First-principles data

a free-standing ZrO$_2$ slab (parent phase: monoclinic P21/c, orientation: (110), cation layers: 8) (with 1 H2O taken up on each face per 39 Å² cell) was studied in LDA on r2SCAN+rVV10 geometries (remark: not checked against measurements), where its energy with respect to the bulk monoclinic (P21/c) phase and isolated H$_2$O at 0 K equals 208.2 meV per cation.
a free-standing Hf$_{0.5}$Zr$_{0.5}$O$_2$ slab (parent phase: monoclinic P21/c, orientation: (010), cation layers: 6) (Hf and Zr in alternate planes, with 1 H2O taken up on each face per 27 Å² cell) was studied in r2SCAN on r2SCAN+rVV10 geometries (remark: not checked against measurements), where its energy with respect to the bulk monoclinic (P21/c) phase and isolated H$_2$O at 0 K equals 179.4 meV per cation.